Computed values

interstitial Pt in amorphous Mo2C, geometry-optimized from the largest cavities, site average by RPBE on r²SCAN geometries (remark: not checked against measurements; a learned potential made the glass) → E_sol (ref. bulk Pt) 0.75 eV
H_ad–Cr_Mo complex, free-standing 2H-phase MoSe2 single layer by r²SCAN+rVV10 (remark: the same atoms are lower as another defect; such values missed their lab check) → ε(−/2−) − Ev 2.17 eV, Ec − ε(−/2−) -0.60 eV, position of the -1/-2 defect transition level relative to E_vac -3.41 eV
NbSi2 (P6222), Ti atom occupying a Si lattice site, rich limits from the elemental reference phases or the onset of spontaneous vacancy formation, neglecting secondary compound phases by r2SCAN meta-GGA (remark: not checked against measurements) → dissolution energy of Ti from bulk Ti (Nb-rich) 0.14 eV, dissolution energy of Ti from bulk Ti (Si-rich) 0.94 eV
single Co adatom on the Ta(110) surface whose outermost layer is one-quarter Sb by RPBE (remark: the same calculation in r2SCAN+rVV10 missed its lab check on metal adatoms; the adatom is metastable, as it's lower once it enters or rearranges the surface; the adatom is partly embedded, or the surface buckles under it; functionals disagree on its spin; the added element's arrangement is assumed) → adsorption energy referenced to the isolated gas-phase atom (negative if bound) -4.031 eV
gaseous WO2(OEt)2, name: diethoxodioxotungsten by G0W0@ωB97X-D3(BJ)//ωB97X-D3(BJ) (remark: not checked against measurements) → electron binding energy of occupied level 13, numbered downward from the highest with degenerate levels taken together 16.6 eV, electron binding energy of occupied level 14, numbered downward from the highest with degenerate levels taken together 16.7 eV, electron binding energy of occupied level 15, numbered downward from the highest with degenerate levels taken together 16.9 eV, electron binding energy of occupied level 16, numbered downward from the highest with degenerate levels taken together 21.0 eV, electron binding energy of occupied level 17, numbered downward from the highest with degenerate levels taken together 24.5 eV, electron binding energy of occupied level 18, numbered downward from the highest with degenerate levels taken together 27.8 eV
4H-SiC (P63mc), Sc atom occupying a Si lattice site neighboring a C-site vacancy, 4H polytype, charge 0, spin 1/2, on the hexagonal site of C and the quasi-cubic site of Si, about Cs symmetry, nucleus: C with 4 Si at 1.88 to 1.92 Å and 1 Sc at 2.91 Å, 1.88 Å from the atom with the most spin by DD-PBE0 on HSE06 geometries → ¹³C Fermi contact term a 34.7 MHz, ¹³C anisotropic hyperfine parameter b (A∥ = a + 2b) 6.41 MHz, net unpaired spin inside the atomic Voronoi polyhedron 0.068 electrons
BN (F-43m), Mn on B's site, net spin 3 μB at charge +1 and 4 μB at charge 0, in a metastable form at charge +1 by HSE06 hybrid DFT (remark: such values missed their lab check) → relaxation energy in charge state +1, from the equilibrium geometry of charge state 0 0.56 eV, SHR in charge state +1, from the geometry of charge state 0 7.4, accepting-mode phonon energy ħΩ for charge state +1, along the +1/0 configuration coordinate 63 meV, relaxation energy in charge state 0, from the equilibrium geometry of charge state +1 0.59 eV, SHR in charge state 0, from the geometry of charge state +1 7.5, accepting-mode phonon energy ħΩ for charge state 0, along the +1/0 configuration coordinate 67 meV
fluorinated anatase TiO2(101), with 10.3 F per nm², reaction Ti* + NH3(g) → Ti(NH3)* at a top Ti atom (originally bonded to 4 O and 2 F), 1.16 nm² cell by HSE06-D3(BJ)//r²SCAN+rVV10 (remark: not checked against measurements) → energy of reaction for ligand uptake -0.65 eV
GaAs (F-43m), chromium replacing gallium at the arsenic core of the Lomer edge dislocation, Burgers vector 1/2⟨110⟩, line along ⟨110⟩, glide plane (001), core structure: 5/7 ring, one defect per 16.0 Å of line by HSE06 on r²SCAN geometries (remark: not checked against measurements; the crystal between the cell's cores is strongly sheared) → thermodynamically stable defect charge state at the core, EF at 47% of the band gap above the VBM -1 e, stable q (bulk site, EF 47% of the way from VBM to CBM) -1 e, charge transition level ε(+1/0) in the bulk, relative to the VBM 0.09 eV, charge transition level ε(0/-1) in the bulk, relative to the VBM 0.62 eV
monoclinic Ga2O3, Li atom occupying a Ga lattice site neighboring a Si atom occupying a Ga lattice site, charge +1, spin 1, on the Ga site with 4 O at a mean 1.84 Å and the Ga site with 4 O at a mean 1.84 Å, about C1 symmetry, nucleus: Ga with 6 O at 1.93 to 2.07 Å, 2.03 Å from the atom with the most spin by DD-PBE0 on HSE06 geometries → CQ(⁶⁹Ga) 13.8 MHz, net unpaired spin inside the atomic Voronoi polyhedron -0.007 electrons
C vacancy near the SiO2/4H-SiC(11-20) interface, distance to interface 1: 6.9 Å, within 4H-SiC, site coordination: 4 Si by HSE06 hybrid DFT (remark: one site in one model) → M_tot (spin) for charge state +1 1 Bohr magnetons, shortest distance between Si atoms on opposite sides of the vacancy, charge state +1 3.01 Å, Hirshfeld spin on the main spin-bearing atom, Si, q = +1 0.14 Bohr magnetons
W (Im-3m), ordered substitutional alloy with Se occupying 1/16 of the W sites, charge-neutral W15Se cell with Pm-3m symmetry, uniaxial tensile loading along [100], all other stress components relaxed to zero by r2SCAN meta-GGA → volumetric strain at a tensile strain of 1% 0.4 %, volumetric strain at a tensile strain of 2.5% 1.0 %, volumetric strain at a tensile strain of 5% 1.9 %, volumetric strain at a tensile strain of 7.5% 2.7 %, volumetric strain at a tensile strain of 10% 3.5 %, volumetric strain at a tensile strain of 12.5% 4.0 %
Al–CH3CH(CH2)CH3 bond scission in Al(CH3CH(CH2)CH3)3* giving Al(CH3CH(CH2)CH3)2* + CH3CH(CH2)CH3* on Al-terminated NiAl(100) by harmonic transition-state theory on optB88-vdW//rev-vdW-DF2 (remark: the same calculation in rev-vdW-DF2 missed its lab check on barriers) → log10 of the forward rate coefficient in s⁻¹ at 200 °C 12.4, log10 of the forward rate coefficient in s⁻¹ at 300 °C 12.4, log10 of the forward rate coefficient in s⁻¹ at 400 °C 12.5, common logarithm of the rate constant of the back reaction in s⁻¹ per site, at 300 °C and unit coverages 3.6, log₁₀ of the surface reaction probability per collision from the gas phase at 300 °C 0.0
otherwise H-covered Ge(001)-2×1, reaction Ga(C2H5)3(g) → Ga(C2H5)2* + C2H5* (dissociative adsorption) at the two atoms of one dimer (bare Ge and bare Ge), 2.56 nm² cell by rev-vdW-DF2//r²SCAN+rVV10 (remark: r2SCAN+rVV10 missed its lab check on barriers) → ΔE‡ (from the adsorbed state) 0.51 eV, saddle-point energy relative to the separated reactants -0.31 eV, Ea,rev 1.80 eV, overall barrier height, largest energy difference between any state and a later, higher one 0.51 eV
amorphous In-Ga oxide (In:Ga = 1:5), O atom (bonded to 3 Ga; 3.53 Å from the defect) at interstitial H (charge -1; as H on metal; nearest metals Ga at 1.5 Å, Ga at 2.7 Å, Ga at 2.8 Å, Ga at 2.9 Å and Ga at 3.1 Å) by r2SCAN meta-GGA (remark: such values missed their lab check; a learned potential made the glass; usually not the lowest form at this charge) → ¹⁷O quadrupolar coupling constant C_Q 5.08 MHz, asymmetry parameter η of the electric field gradient tensor 0.38
alpha-Al2O3 (R-3c), Ni interstitial, charge +1, spin 1/2, about Ci symmetry, nucleus: Ni with 6 O at 2.01 to 2.13 Å and 2 Al at 2.18 Å, part of the defect and with the most spin by DD-PBE0 on HSE06 geometries (remark: not checked against measurements) → nuclear quadrupole coupling constant e²qQ/h of ⁶¹Ni -85.3 MHz
(101) surface of α-cristobalite SiO2 with 4.9 Q³ silanols/nm², band of the antisymmetric C-H stretch of CH3 bonded to Si (4 modes per cell) at the reacting site after the step O-H* + SiMe3(NC4H8) → O-SiMe2(NC4H8)* + CH4, in-plane cell area of 1.6 nm² by r²SCAN+rVV10 (remark: such values missed their lab check in r2SCAN+rVV10; the product may have lower forms) → intensity-weighted centroid of the harmonic frequencies 3103 1/cm, Morse estimate of the anharmonic vibrational wave number 2976 1/cm, harmonic frequency with H replaced by D 2295 1/cm
In_Hf defect near the interface between amorphous HfO2 and the amorphous InGaZn4O7 beneath it, d = 2.0 Å from interface 2 into a-HfO2, local coordination 8 × O by HSE06 hybrid DFT (remark: one site in one model; includes a wider rearrangement of the stack; not converged with the cell's size; this method missed its lab check) → Fermi level above the amorphous InGaZn4O7 VBM at which charge states 0 and -1 have equal formation energy 1.36 eV, EC − Et (0/-1, a-InGaZn4O7) 1.11 eV, Fermi level above the amorphous HfO2 VBM at which charge states 0 and -1 have equal formation energy 1.32 eV, EC − Et (0/-1, a-HfO2) 4.23 eV
the reaction CH4* → CH3* + H* on Al/Sc-terminated Al3Sc(111) precovered with 8.6 CH3 per nm², 1.16 nm² cell by harmonic transition-state theory on r²SCAN+rVV10//rev-vdW-DF2 (remark: the same calculation in rev-vdW-DF2 missed its lab check on clean surfaces' barriers) → log10 of the forward rate coefficient in s⁻¹ at 200 °C -10.3, log10 of the forward rate coefficient in s⁻¹ at 300 °C -6.8, log10 of the forward rate coefficient in s⁻¹ at 400 °C -4.3, common logarithm of the rate constant of the back reaction in s⁻¹ per site, at 300 °C and unit coverages 3.2, log₁₀ of the reaction probability per gas-surface collision at 300 °C, without blocking by the layer -18.1
planar-constrained hexagonal h-Al0.67Sc0.33N with 4.17% of the cations replaced by Mg and 4.17% by Ti, stress-free, Al28Sc16Ti2Mg2N48 SQS supercell, one configuration by r2SCAN meta-GGA (remark: not checked against measurements) → total energy relative to the wurtzite structure 51.8 meV per formula unit
CuCl surface with (110) orientation, reaction Cu(NMe3)* + Cl* → Cu vacancy + CuCl(NMe3)(g) at a top Cu atom (originally bonded to 3 Cl), surface area of 1.60 nm² per cell by RPBE//r²SCAN+rVV10 (remark: not checked against measurements; the whole slab distorted, so it may not be the real surface) → energy change on desorption of the etch product 0.07 eV
cyclo[C(CHCHO)CHCHCHCH]* + O* → cyclo[C(CHCO)CHCHCHCH]* + OH* on Rh(100) by r²SCAN+rVV10//rev-vdW-DF2 (remark: not checked against measurements) → energy of reaction with all species adsorbed separately -0.08 eV
substitutional C on the O site near the amorphous Al2O3/bixbyite In2O3(001) interface, site in bixbyite In2O3, depth 2.5 Å, origin at interface 1 by TASK (remark: one site in one model; a metastable level in HSE06; the defect moves or rebonds away from this site; includes a wider rearrangement of the stack; an unsure charge correction; the same calculation in HSE06 missed its lab check) → (+6/+4) charge-transition level measured from the valence-band top of bixbyite In2O3 1.35 eV
Si-Si bond cleavage in SiH(NH2)2-SiH3 by HF in aqueous solution (Si-rich SiN_x cluster model), with 3 extra explicit water molecules and 1 M etchant, via an associative route by LC-ωPBE-D3(BJ)/SMD//B3LYP-D4 (remark: this method missed its lab check; the change with temperature is unreliable; probably overstates the barrier, as another protonated group would leave first) → log10 of the per-bond transition state theory rate in s⁻¹ at 80 °C in 1 M etchant 3.6